DFT results

monoclinic HfO$_2$, O$_{i}$, net spin 1 μB at charge -1 and 0 μB at charge -2 by HSE06 + one-dimensional multiphonon theory (remark: one charge is never the lowest (negative U); such values missed their lab check badly, and real capture can be far faster) -> electron trapping cross-section at 300 K, direct multiphonon mechanism, trap charge -1 before capture 2.1e-21 cm², electron trapping cross-section at 150 K, direct multiphonon mechanism, trap charge -1 before capture 1.8e-23 cm², electron trapping cross-section at 450 K, direct multiphonon mechanism, trap charge -1 before capture 3.9e-20 cm², direct multiphonon rate coefficient for electron capture at T = 300 K into the defect with initial charge q = -1 2e-14 cm³/s, thermal activation energy of σ$_n$ near 300 K, electron capture at q = -1 0.19 eV